DFT results

## the reaction Sc(Me-amd)3* → Sc(Me-amd)2* + Me-amd* on Sc/Si-terminated ScSi(010) (axes c < a < b), Me-amd: N,N'-dimethylacetamidinate
r²SCAN+rVV10//rev-vdW-DF2 results
remark: this method puts whole depositions too far uphill
reaction energy for separately adsorbed reactants and products: -0.72 eV

## bare Al(111), adsorbed product of the step GeH4 → GeH3* + H*, coverage 0.91 per nm²
r²SCAN on r²SCAN+rVV10 geometries results
remark: the product may have lower forms
work function of the adsorbate-covered surface: 4.42 eV

## aqueous cleavage of the Si-As bond of SiH2(OH)-AsH2 (a cluster model of arsenic-doped silicon) by OH⁻ with N(CH3)4⁺, 3 further explicit waters, etchant at 1 mol/L, its parts already together, associative path
ωB97M-V/SMD//B3LYP-D4 results
remark: this method missed its lab check
G(reactant complex) − G(separated reactants) at 25 °C: -22.1 kJ/mol
Gibbs free energy of the first transition state (Si-O bond formation and H transfer) relative to the separated reactants at 25 °C: 37.8 kJ/mol
free energy of intermediate 1 (adduct) at 25 °C with respect to the separated reactants: -8.1 kJ/mol
Gibbs free energy of the second intermediate (bond cleaved, new group on the central atom) relative to the separated reactants at 25 °C: -44.9 kJ/mol
TS3 free energy referenced to the free reactants (H transfer, 25 °C): -31.1 kJ/mol
Gibbs free energy change from the separated reactants to the product complex at 25 °C: -79.5 kJ/mol

## Cl at the coincidence-site interface joining W(001) to TiN(001), one solute atom per 0.80 nm², matched at 8:9 surface cells, rotated by 45°, TiN strained by -0.2% and -0.2%
r2SCAN meta-GGA results
remark: not checked against measurements; an idealized interface, with no sites tried inside the TiN; a lower, rearranged form isn't counted
surface segregation energy, substitutional solute in bulk W to the TiN fracture surface, negative if bound: -7.18 eV